Calculated properties

Crystal  Case  Method  Remark  Result
InGaZnO₄ (amorphous, low density, 5.24 g/cm³)  O atom (neighbours Ga at 1.83 Å (which has 4 O), Ga at 1.89 Å (4 O), Zn at 1.94 Å (4 O)), defect-free, melt-quenched sample 4, broadened by 1 eV, energy scale aligned to the experimental peak of ZnO  r2SCAN with half a core hole  such values missed their lab check; a learned potential made the glass  onset of the O K-edge absorption (where the cross-section reaches 0.25 Mb) 533.09 eV; centroid of the O K-edge absorption (over 528 to 548 eV) 539.26 eV; peak energy of the O K-edge absorption (1st of 2 peaks) 536.9 eV; peak energy of the O K-edge absorption (2nd of 2 peaks) 538.3 eV
gaseous SiBr3I⁺  doublet, cation of: tribromoiodosilane  ωB97X-D3(BJ)  -  largest Br-Si-I angle 112 degrees
gas-phase reaction Al(CH3CH(CH3)O)Cl2 → Al(CH3CH(CH3)O)Cl + Cl  -  a collision-limit estimate on ωB97M(2)//PBE0-D3(BJ) with Lindemann falloff  not checked against measurements  log10 of an upper bound on the rate constant in s⁻¹ (300 °C, in 100 Pa of N2) -27.2
*CH₃C → *CH₂C + *H on Al₃Ta(110) (Al-terminated)  -  harmonic transition-state theory on RPBE//rev-vdW-DF2  -  log10 of the forward rate constant in s⁻¹ (200 °C) -0.3; log10 of the forward rate constant in s⁻¹ (300 °C) 1.9; log10 of the forward rate constant in s⁻¹ (400 °C) 3.5; log10 of the backward rate constant in s⁻¹ (300 °C, per site at unit coverages) 6.7